Computed values

Al2PAs in Cm by PET-OMat-S (machine-learned potential) -> modulus of rigidity (Hill average) 42.81 GPa, E_Hill 107.7 GPa
HgZnSeTe in R3m, rhombohedral by RPBE (remark: doubtful) -> modulus of rigidity (Hill average) 14.08 GPa, E_Hill 37.56 GPa, elastic modulus C11 60.89 GPa, elastic modulus C12 29.29 GPa, elastic modulus C13 23.04 GPa, elastic modulus C33 67.03 GPa